Computed values

## perovskite CaTiO3, (001) film clamped to the lattice of LaNiO3, space group P21/m, pseudocubic axes a ≤ b
GGA-PBEsol results
remark: the same calculation in r2SCAN+rVV10 missed its lab check; its symmetry isn't settled; r2SCAN+rVV10 missed a lab check of how strain shifts anatase's soft mode
soft-mode frequency ωs in the a direction: 55 cm⁻¹
b-axis soft-mode frequency: 20 cm⁻¹
soft-mode frequency ωs in the c direction: 20 cm⁻¹
ratio of the soft-mode dielectric strength to the ionic permittivity along a: 0.67
proportion of the ionic dielectric response along b arising from the soft phonon: 0.33
soft-mode dielectric strength normalised to the sum over all polar phonons (E ∥ c): 1

## HfBr3* → HfBr2* + Br* on Hf/N-terminated HfN(100)
harmonic transition-state theory on r2SCAN+rVV10//rev-vdW-DF2 results
remark: the same calculation in rev-vdW-DF2 missed its lab check on barriers; the program warned about an electronic state
log10 k_fwd (s⁻¹) at 200 °C: 8.7
log10 k_fwd (s⁻¹) at 300 °C: 9.4
log10 k_fwd (s⁻¹) at 400 °C: 9.8
log₁₀(k_−1/s⁻¹), reverse step, per site with θ = 1 for each reacting adsorbate, T = 300 °C: 7.8